Simulation summary

We ran r2SCAN on La2FeNiSi4 (Amm2) and found that its Ni 3d PDOS per atom integrated over occupied states is 8.9, its occupied Ni 3d band center relative to the Fermi level is -2.12 eV, its Si 3p PDOS per atom integrated over occupied states is 2.9 and its occupied Si 3p band center relative to the Fermi level is -3.41 eV.